Formula & Symmetry & Method & Result \\
\hline
Li₂NiCl₅ & No. 63 & r2SCAN+U+rVV10 & distance to the next valence band of its spin 0.00 eV \\
Mg₃TaPt₄ & No. 123 & r²SCAN & volume 15.7 Å³/atom \\
La₂Cu & No. 63 & r²SCAN & states at the Fermi level 1.19 per eV per atom \\
CdCoFeF₆ & No. 102 & r2SCAN+U & mean Bader charge (Cd) 1.52 e; mean Bader charge (Co) 1.56 e; mean Bader charge (Fe) 1.61 e; mean Bader charge (F) -0.78 e \\